Simulation summary

DFT (r2SCAN) gives Al₂In₂PAs₃ in P4̄m2, #115 (+2% (110) biaxial strain, out-of-plane dimension fixed) (remark: without LO-TO splitting) a highest zone-center phonon of 362 cm-1.
DFT-PBEsol gives Pd₂ZrCeSb₂ in C2/m, #12 (-3% uniaxial deformation along [112̄0]) a longest distance from Pd to its first shell of neighbours of 2.972 Å and a mean transverse strain of 1.239 %.
PET-MAD-S 1.6 (machine-learned potential) gives ZnMgRb₂F₆ in Fm3̄m, #225 a volume of 13.6 Å³/atom.
HSE12s predicts that V₂ZrScP₂ in I4mm, #107 has a calculated band gap of 0.00 eV.